Calculated properties

When Ir(hfac)(CO)2 adsorbed on Ir(211) precovered with 1.1 hfac per nm² (1.82 nm² cell, hfac: hexafluoroacetylacetonate) is calculated with rev-vdW-DF2, the net atoms-in-molecules (AIM) charge of the adsorbate is -0.79 e, the ΔΦ (after minus before adsorption) is 0.22 eV and the top harmonic vibrational frequency of the adsorbed species is 3055 cm^-1.